When cubic CuIn₄GaS₈ (space group F-43m, cubic) ((111) in-plane biaxial strain of +2%) is calculated with LDA (VWN), the mean density of states in a window of roughly ±0.4 eV centred on EF is 0.098 states/eV per atom.
When orthorhombic W₃O₈ (space group Cmmm, orthorhombic) (+1.5% biaxial strain parallel to (001), zero out-of-plane strain) is calculated with PBE (remark: doubtful), the mean density of states in a window of roughly ±0.4 eV centred on EF is 0.338 states/eV per atom.
When tetragonal BaCrO₂ (space group P4/mmm, tetragonal) (lattice parameters set to SrCrO₂ values) is calculated with PBE, the mean density of states in a window of roughly ±0.4 eV centred on EF is 0.303 states/eV per atom and the maximum site-projected spin moment is 2.984 Bohr magnetons.
We ran SCAN on monoclinic Hf₂CN (space group C2, monoclinic) ((001) in-plane biaxial strain of +2.25%) and found that its mean density of states in a window of roughly ±0.4 eV centred on EF is 0.222 states/eV per atom, its total energy per atom referenced to zero strain is 20.67 meV atom⁻¹ and its average of the two in-plane principal stresses (tension taken as positive) is 12.21 GPa.
When hexagonal Fe₇Ge₄ (space group P-6m2, hexagonal) is calculated with WC, the mean density of states in a window of roughly ±0.4 eV centred on EF is 0.872 states/eV per atom, the spin polarization near the Fermi level is -33.26 % and the maximum site-projected spin moment is 2.328 Bohr magnetons.
When orthorhombic SbBr₄ (space group Cmmm, orthorhombic) (lattice parameters set to SbI₄ values) is calculated with PBE+D3(BJ), the mean density of states in a window of roughly ±0.4 eV centred on EF is 0.629 states/eV per atom.
When monoclinic Ti₄Ir₇Co (space group C2/m, monoclinic) (under 2.5 GPa pressure) is calculated with PBEsol, the mean density of states in a window of roughly ±0.4 eV centred on EF is 1.218 states/eV per atom.
We ran optB88-vdW on orthorhombic Fe₂PtPd (space group Pmmm, orthorhombic) and found that its mean density of states in a window of roughly ±0.4 eV centred on EF is 0.772 states/eV per atom, its spin polarization near the Fermi level is -55.12 % and its maximum site-projected spin moment is 2.931 Bohr magnetons.
We ran LDA on trigonal Ti₄S₄Se₃Te (space group P3m1, trigonal) (remark: doubtful) and found that its mean density of states in a window of roughly ±0.4 eV centred on EF is 0.555 states/eV per atom.
When trigonal VReS₄ (space group P-3m1, trigonal) ((0001) in-plane biaxial strain of +1.5%) is calculated with optB88-vdW, the mean density of states in a window of roughly ±0.4 eV centred on EF is 0.680 states/eV per atom, the spin polarization near the Fermi level is -8.25 % and the maximum site-projected spin moment is 0.665 Bohr magnetons.
We ran WC on Ti3AlC2 (space group P63/mmc) and found that its mean density of states in a window of roughly ±0.4 eV centred on EF is 0.322 states/eV per atom.
When tetragonal NiCu₂O₄ (space group I4₁/a, tetragonal) is calculated with PBE, the mean density of states in a window of roughly ±0.4 eV centred on EF is 0.491 states/eV per atom.
When monoclinic MoTa₂VO₈ (space group Cm, monoclinic) ((001) in-plane biaxial strain of +1%) is calculated with rev-vdW-DF2, the mean density of states in a window of roughly ±0.4 eV centred on EF is 0.343 states/eV per atom, the spin polarization near the Fermi level is -15.73 % and the maximum site-projected spin moment is 1.902 Bohr magnetons.
We ran LDA on orthorhombic TaW₃S₈ (space group Pmm2, orthorhombic) ((010) in-plane biaxial strain of +1%) and found that its mean density of states in a window of roughly ±0.4 eV centred on EF is 0.211 states/eV per atom.
When orthorhombic PdCo₂B (space group Pnma, orthorhombic) (lattice parameters set to FeCo₂B values) is calculated with PBEsol, the mean density of states in a window of roughly ±0.4 eV centred on EF is 0.955 states/eV per atom, the spin polarization near the Fermi level is -49.30 % and the maximum site-projected spin moment is 1.019 Bohr magnetons.
When orthorhombic Ti₈CN₃ (space group C222, orthorhombic) (under 8 GPa pressure) is calculated with PBE, the mean density of states in a window of roughly ±0.4 eV centred on EF is 0.498 states/eV per atom.
When tetragonal FeYAsS (space group P4/nmm, tetragonal) (↑↓↑↓ spin stacking of (100) planes) is calculated with SCAN, the mean density of states in a window of roughly ±0.4 eV centred on EF is 0.433 states/eV per atom and the maximum site-projected spin moment is 2.424 Bohr magnetons.
We ran PBEsol on monoclinic HfW₂N₃ (space group P2/m, monoclinic) (under 2.5 GPa pressure) and found that its mean density of states in a window of roughly ±0.4 eV centred on EF is 0.508 states/eV per atom.
When orthorhombic molybdenum digermanide (space group Pnma, orthorhombic) (+3% biaxial strain parallel to (001), zero out-of-plane strain) is calculated with PBEsol, the mean density of states in a window of roughly ±0.4 eV centred on EF is 0.160 states/eV per atom, the total energy per atom referenced to zero strain is 32.35 meV atom⁻¹ and the average of the two in-plane principal stresses (tension taken as positive) is 10.53 GPa.
When trigonal Ga₄B₂N₃P₃ (space group P3m1, trigonal) (under 6 GPa pressure) is calculated with rev-vdW-DF2, the mean density of states in a window of roughly ±0.4 eV centred on EF is 0.148 states/eV per atom.
We ran r2SCAN on cubic MnGa₄ (space group Im-3m, cubic) (remark: doubtful) and found that its mean density of states in a window of roughly ±0.4 eV centred on EF is 0.238 states/eV per atom.
We ran PBE+D3(BJ) on monoclinic HfZr₂SnSe₈ (space group Cm, monoclinic) and found that its mean density of states in a window of roughly ±0.4 eV centred on EF is 0.166 states/eV per atom.
When trigonal TaMoSe₄ (space group P-3m1, trigonal) is calculated with PBEsol, the mean density of states in a window of roughly ±0.4 eV centred on EF is 0.353 states/eV per atom.
When PbSi5Ge4C2 (space group Cm) (+1% biaxial strain in the (001) plane) is calculated with LDA, the mean density of states in a window of roughly ±0.4 eV centred on EF is 0.116 states/eV per atom.
When hexagonal Ta₃C₂Si (space group P6₃/mmc, hexagonal) ((0001) in-plane biaxial strain of -1.5%) is calculated with PBEsol, the mean density of states in a window of roughly ±0.4 eV centred on EF is 0.410 states/eV per atom, the total energy per atom referenced to zero strain is 5.157 meV atom⁻¹ and the average of the two in-plane principal stresses (tension taken as positive) is -5.002 GPa.
We ran PBE on Pt8Ge3Si5 (space group Cm) and found that its mean density of states in a window of roughly ±0.4 eV centred on EF is 0.249 states/eV per atom.
When tetragonal TlCrF₃ (space group P4/mmm, tetragonal) (lattice parameters set to KCrF₃ values) is calculated with PBEsol, the mean density of states in a window of roughly ±0.4 eV centred on EF is 0.213 states/eV per atom, the spin polarization near the Fermi level is 94.58 % and the maximum site-projected spin moment is 3.148 Bohr magnetons.
We ran TPSS on V3Al2N (space group P4132) and found that its mean density of states in a window of roughly ±0.4 eV centred on EF is 0.581 states/eV per atom.
We ran PBE on monoclinic Nb₂VN₃ (space group C2/m, monoclinic) and found that its mean density of states in a window of roughly ±0.4 eV centred on EF is 0.524 states/eV per atom.
When cubic GeCo (space group Pm-3m, cubic) (in the ferromagnetic phase) is calculated with LDA (remark: doubtful), the mean density of states in a window of roughly ±0.4 eV centred on EF is 0.651 states/eV per atom and the spin polarization near the Fermi level is -26.53 %.
When monoclinic Sn₅Ge (space group Cm, monoclinic) is calculated with LDA+SOC, the mean density of states in a window of roughly ±0.4 eV centred on EF is 0.111 states/eV per atom.
When ZrTi5N6 (space group C2/m) (+1.2% uniaxial strain along [010]) is calculated with PBEsol, the mean density of states in a window of roughly ±0.4 eV centred on EF is 0.399 states/eV per atom, the total energy per atom referenced to zero strain is 1.910 meV atom⁻¹ and the axial stress under uniaxial loading (tensile positive) is 5.014 GPa.